Task: estimate the LDA result for the (100) facet of CaBiS$_2$Br (space group C2/m, No. 12) (13.2 Å film).
Answer: E$_{vac}$ − E$_{CBM}$ 4.55 eV

Task: estimate the PET-OMAD-S (machine-learned potential) result for MgAlInTe4 (space group Ama2).
Answer: E$_{form}$ -0.46 eV atom⁻¹

Task: estimate the HSE06 result for the (11-20) facet of Zr$_3$NbAl$_2$C$_2$ (space group P3m1, No. 156) (8.1 Å film).
Answer: average DOS within approximately ±0.2 eV of the Fermi level 0.407 states/eV per atom

Task: estimate the r2SCAN+SOC result for the (100) facet of NbPd (space group C2/m, No. 12) (13.6 Å film).
Answer: average DOS within approximately ±0.2 eV of the Fermi level 0.893 states/eV per atom

Q: What does r2SCAN give for the (110) facet of HfH$_2$Se$_2$ (space group C2/m, No. 12) (13.2 Å film)?
A: The surface energy is 0.39 J m⁻².

Q: What does PET-MAD-S 1.6 (machine-learned potential) give for BaTa$_2$Se$_6$ (space group C2/m, No. 12)?
A: The bulk modulus B is 33 GPa.

Task: estimate the HSE03 result for TlIn$_4$I$_5$ (space group Immm, No. 71).
Answer: calculated minimum direct energy gap 1.813 eV

Task: estimate the r2SCAN result for the (10-10) facet of BaSr$_2$Au$_6$ (space group P6/mmm, No. 191) (7.1 Å film) (remark: doubtful).
Answer: work function φ 3.43 eV